Calculated properties

According to r2SCAN+rVV10 with PBEsol's Born charges and ε∞, B1 MgO with 1 substitutional Zn on the Mg sublattice per 16-formula-unit supercell (stress-free, space group Im-3m, pseudocubic axes a ≤ b ≤ c, single domain at 0 K and fixed strain) (remark: not checked against measurements; r2SCAN+rVV10 misses the rise in permittivity seen in real (Be,Mg)O films) has a dielectric constant along c between fields of ±1 MV/cm of 9.96, an induced polarisation along the c axis at 1 MV/cm of 0.79 μC/cm² and a stored energy density at 1 MV/cm along the c axis of 0.40 J/cm³.